Compound; Case; Method; Remark; Result
As dangling bond (backed by one Al, one Ga and one In) with added NH2 near the interface of Al2O3 on As-terminated In0.5Ga0.5As(001); in In0.5Ga0.5As, 0.8 Å from the lower As-terminated In0.5Ga0.5As(001)/Al2O3 interface (no. 2); r²SCAN; "one site in one model; the site was built around H, so may be tight; a lower structure may be missing; the passivant also bonds to other atoms; not checked against measurements"; binding energy (positive if bound) relative to a free NH2 radical (Fermi level at the CBM of In0.5Ga0.5As) 2.86 eV
Si dangling bond (backed by two C and one N) with added NH2 near the interface of nitrided SiO2 on 4H-SiC(11-20); 0.7 Å deep in the 4H-SiC, measured from interface 1; HISS; "one site in one model; the site was built around H, so may be tight; a lower structure may be missing; its depth differs with its charge; not checked against measurements"; "binding energy (positive if bound) relative to a free NH2 radical (charge 0 before and after) 4.60 eV; binding energy (positive if bound) relative to a free NH2 radical (Fermi level at the VBM of 4H-SiC) 2.97 eV; binding energy (positive if bound) relative to a free NH2 radical (Fermi level at mid-gap of 4H-SiC) 4.60 eV; binding energy (positive if bound) relative to a free NH2 radical (Fermi level at the CBM of 4H-SiC) 4.15 eV"
a Si dangling bond (backed by three O) with added NH2 near the interface of SiO2 on Si0.75Ge0.25(110) strained to Si; 4.3 Å into the amorphous SiO2 from interface 2; HISS; "one site in one model; the site was built around H, so may be tight; a lower structure may be missing; not checked against measurements"; "binding energy (positive if bound) relative to a free NH2 radical (charge 0 before and after) 5.09 eV; binding energy (positive if bound) relative to a free NH2 radical (Fermi level at the VBM of Si0.75Ge0.25) 4.30 eV; binding energy (positive if bound) relative to a free NH2 radical (Fermi level at mid-gap of Si0.75Ge0.25) 4.88 eV; binding energy (positive if bound) relative to a free NH2 radical (Fermi level at the CBM of Si0.75Ge0.25) 5.09 eV"